Simulation summary

Compound	Symmetry	Theory	Remark	net magnetization [μ_B/atom]
Ba₃Sc₂F₁₂	P4/mbm	r2SCAN	-	0.00
SrLaSn2SiP3S12	P1	r2SCAN	-	0.00
Fe₅OsBe₄Si₆	P4/mmm	r2SCAN	-	0.00
Cs2Zn3Te4	Ibam	r2SCAN	-	0.00
MgAl₄HfN₆	Cm	r2SCAN	-	0.00
Cu₂In₂SeS₃	C2	HSE06	-	0.00
lithium aluminate (LiAlO₂)	Ia3̄d	r2SCAN	-	0.00
ThWN3	Pm-3m	r2SCAN	-	0.00
BaSrSi4	P-3m1	r2SCAN	-	0.00
K3NaNb4O8F8	P21/m	r²SCANh	-	0.00
Sc3Zr3TaN8	R-3m	r2SCAN	-	0.00
Zr2TiIr3Bi3	I-4m2	r2SCAN	-	0.00
Ba₂Hf₂(O₂)F₁₀	C2/m	r²SCAN+rVV10	-	0.00
silver chromium disulfide (AgCrS₂)	R3m	r2SCAN	-	0.00
NbRe₅Te₈	P1	r²SCAN+rVV10	-	0.00
NaBiSnB₁₂C₇N₁₂H₁₆	P1	r²SCAN+rVV10	-	0.00
Co₃GeSi₅	Imm2	r2SCAN	-	0.00
TiV₂C₃	I4/mmm	r2SCAN	-	0.00
cobalt antimony sulfide (CoSbS)	Pca2₁	r2SCAN	-	0.00
palladium diphosphide (PdP₂)	Pa3̄	r2SCAN	-	0.00
Ag₂Cu₄Ta₂TeSe₇	Cm	r²SCAN+rVV10	-	0.00
WB₂S₄	R3̄m	r²SCAN+rVV10	-	0.00
KNaLiP₇	P1̄	r2SCAN	-	0.00
K3SmI6	P21/c	r²SCAN+rVV10	4f moments left out	0.00
Mg₆GaGe₂	P6̄2m	r2SCAN	-	0.00
InAlO₃	P6₃/mmc	r²SCAN+rVV10	-	0.00
barium cuprate (BaCuO₂)	Cmcm	r²SCAN+U	-	0.00
ZnBe15O16	P-4m2	r2SCAN	-	0.00
Zr₂CuSb₃	P4̄m2	r2SCAN	-	0.00
aluminum arsenide (AlAs)	P4₂/mnm	r²SCAN+rVV10	-	0.00
BaPtBi	P6̄m2	r²SCAN+rVV10	-	0.00
bismuth sulfide (Bi₂S₃)	R3̄m	r²SCAN+rVV10	-	0.00